{"compound": "TiWO5", "space_group": "Pm", "system": "+1% biaxial strain in the (001) plane", "method": "PBEsol", "directionally averaged hole effective mass (harmonic mean) [m_0]": 1.959, "E(ε) − E(0) [meV per atom]": 3.113, "average in-plane stress (σxx + σyy)/2 (tensile > 0) [GPa]": 4.489}
{"compound": "ordered WS₀.₂₅Se₁.₅Te₀.₂₅", "space_group": "Cm, no. 8", "method": "r2SCAN", "directionally averaged hole effective mass (harmonic mean) [m_0]": 0.884}
{"compound": "ordered In₀.₅Ga₀.₂₅Al₀.₂₅N", "space_group": "Cm, no. 8", "system": "under uniaxial strain of +1.5% in the [100] direction, other dimensions fixed", "method": "PBEsol", "directionally averaged hole effective mass (harmonic mean) [m_0]": 0.197, "E(ε) − E(0) [meV per atom]": 2.636, "uniaxial stress (tension positive) [GPa]": 4.748}
{"compound": "ordered AlSeCl₀.₅Br₀.₅", "space_group": "Pmm2, no. 25", "method": "r2SCAN", "directionally averaged hole effective mass (harmonic mean) [m_0]": 0.475}
{"compound": "ordered W₀.₇₅Mo₀.₂₅Se₁.₂₅Te₀.₇₅", "space_group": "Pm, no. 6", "system": "shear strain of +5.4% between the [010] and [001] directions", "method": "PBE+D3(BJ)", "remark": "doubtful", "directionally averaged hole effective mass (harmonic mean) [m_0]": 1.185}
{"compound": "Bi₂Te₃", "space_group": "R-3m, no. 166", "method": "PBE+D3(BJ)", "remark": "doubtful: the gap is so narrow that the bands may be inverted", "directionally averaged hole effective mass (harmonic mean) [m_0]": 0.062, "experimental value": "hole mass = 0.2 m_e (300 K)"}
{"compound": "InO₃Sc", "space_group": "P3m1, no. 156", "method": "PBEsol", "remark": "doubtful", "directionally averaged hole effective mass (harmonic mean) [m_0]": 1.290}
{"compound": "K2WCuF6", "space_group": "Fm-3m", "method": "PBEsol", "remark": "doubtful", "directionally averaged hole effective mass (harmonic mean) [m_0]": 4.629}
{"compound": "Ca₆Cl₆PSb", "space_group": "P4/mmm, no. 123", "method": "PBEsol", "directionally averaged hole effective mass (harmonic mean) [m_0]": 0.372}
{"compound": "ScCu2GaO4", "space_group": "P-3m1", "system": "at 3 GPa", "method": "PBE", "remark": "doubtful", "directionally averaged hole effective mass (harmonic mean) [m_0]": 1.096}
{"compound": "Cd₃Mg₃SeTe₅", "space_group": "Cm, no. 8", "method": "PBEsol", "directionally averaged hole effective mass (harmonic mean) [m_0]": 0.256}
{"compound": "GaAlO3", "space_group": "I4/mcm", "method": "SCAN", "directionally averaged hole effective mass (harmonic mean) [m_0]": 1.459}
{"compound": "Br₂CsFPb", "space_group": "P4/mmm, no. 123", "method": "GLLB-SC", "directionally averaged hole effective mass (harmonic mean) [m_0]": 0.217}
{"compound": "BaO₆PbSnTi", "space_group": "P4/nmm, no. 129", "method": "PBEsol", "remark": "doubtful", "directionally averaged hole effective mass (harmonic mean) [m_0]": 1.500}
{"compound": "BiS₆Sb₃", "system": "2D form, in-plane uniaxial ε = +0.5%, ⊥ shortest lattice translation", "method": "PBE", "directionally averaged hole effective mass (harmonic mean) [m_0]": 4.726, "E(ε) − E(0) [meV per atom]": -0.022, "uniaxial stress as force per unit width (positive for tension) [N/m]": 0.029}
{"compound": "Cs₂O₁₂SrV₄", "space_group": "P4/mmm, no. 123", "system": "under uniaxial strain of +3% in the [001] direction, other dimensions fixed", "method": "PBEsol", "directionally averaged hole effective mass (harmonic mean) [m_0]": 3.084, "E(ε) − E(0) [meV per atom]": 3.305, "uniaxial stress (tension positive) [GPa]": 2.143}
{"compound": "O₆PbSr₂Ti", "space_group": "Amm2, no. 38", "method": "PBE", "remark": "doubtful", "directionally averaged hole effective mass (harmonic mean) [m_0]": 1.460}
{"compound": "WMoSe4", "system": "sheet, +1% biaxial strain in its plane", "method": "GFN1-xTB (tight binding)", "directionally averaged hole effective mass (harmonic mean) [m_0]": 0.947, "E(ε) − E(0) [meV per atom]": 2.102, "average in-plane stress (tensile positive) [N/m]": 1.040}
{"compound": "O₈Sn₃Zr", "space_group": "P2, no. 3", "method": "mBJ", "remark": "doubtful", "directionally averaged hole effective mass (harmonic mean) [m_0]": 3.107}
{"compound": "ordered Sc₀.₅In₀.₅N", "space_group": "P3m1, no. 156", "method": "PBE", "remark": "doubtful", "directionally averaged hole effective mass (harmonic mean) [m_0]": 0.586}
{"compound": "ordered Hf₀.₇₅Ti₀.₂₅S₂", "space_group": "P2/m, no. 10", "system": "ε_biax = +0.75% in the (001) plane", "method": "PBE+D3(BJ)", "directionally averaged hole effective mass (harmonic mean) [m_0]": 0.594, "E(ε) − E(0) [meV per atom]": 1.105, "average in-plane stress (σxx + σyy)/2 (tensile > 0) [GPa]": 1.258}
{"compound": "MgZn3O4", "space_group": "P3m1", "system": "+1.2% biaxial strain in the (0001) plane", "method": "PBEsol", "directionally averaged hole effective mass (harmonic mean) [m_0]": 0.791, "E(ε) − E(0) [meV per atom]": 2.107, "average in-plane stress (σxx + σyy)/2 (tensile > 0) [GPa]": 2.464}
{"compound": "scheelite-type O₄SrW", "system": "ε_biax = -4.5% in the (001) plane", "method": "PBEsol", "directionally averaged hole effective mass (harmonic mean) [m_0]": 2.116, "E(ε) − E(0) [meV per atom]": 31.95, "average in-plane stress (σxx + σyy)/2 (tensile > 0) [GPa]": -8.125}
{"compound": "Sn2GeSi3N8", "space_group": "Pm", "system": "-3.6% uniaxial strain along [001], other dimensions held", "method": "PBE+D3", "directionally averaged hole effective mass (harmonic mean) [m_0]": 1.495}
{"compound": "HInO₂", "space_group": "Pmn2₁, no. 31", "system": "under uniaxial strain of +3% in the [001] direction", "method": "PBE", "remark": "doubtful", "directionally averaged hole effective mass (harmonic mean) [m_0]": 1.638}
{"compound": "BiLi₅O", "space_group": "F-43m, no. 216", "method": "r2SCAN", "directionally averaged hole effective mass (harmonic mean) [m_0]": 0.203}
{"compound": "O₂Si", "space_group": "P1, no. 1", "system": "ε_biax = -1% in the (001) plane", "method": "LDA", "remark": "doubtful", "directionally averaged hole effective mass (harmonic mean) [m_0]": 4.848}
{"compound": "β-Si3N4", "space_group": "P63/m", "system": "-1% uniaxial strain along [1-100]", "method": "PBEsol+D3(BJ)", "directionally averaged hole effective mass (harmonic mean) [m_0]": 0.991, "E(ε) − E(0) [meV per atom]": 1.043, "uniaxial stress (tension positive) [GPa]": -3.059}
{"compound": "Si3GeN4SeO", "space_group": "P1", "system": "-0.75% biaxial strain in the (100) plane", "method": "revTPSS", "remark": "doubtful", "directionally averaged hole effective mass (harmonic mean) [m_0]": 1.607}
{"compound": "rhombohedral AlBiO₃", "system": "ε_biax = -0.75% in the (0001) plane", "method": "r2SCAN", "directionally averaged hole effective mass (harmonic mean) [m_0]": 1.909, "E(ε) − E(0) [meV per atom]": 1.850, "average in-plane stress (σxx + σyy)/2 (tensile > 0) [GPa]": -3.252}
{"compound": "ordered PbS₀.₇₅Se₀.₂₅", "space_group": "Pm, no. 6", "method": "GLLB-SC", "directionally averaged hole effective mass (harmonic mean) [m_0]": 0.144}
{"compound": "wurtzite BP", "system": "biaxially strained by +1% in the (0001) plane, cell otherwise fixed", "method": "PBE", "directionally averaged hole effective mass (harmonic mean) [m_0]": 0.358, "E(ε) − E(0) [meV per atom]": 2.858, "average in-plane stress (σxx + σyy)/2 (tensile > 0) [GPa]": 4.406}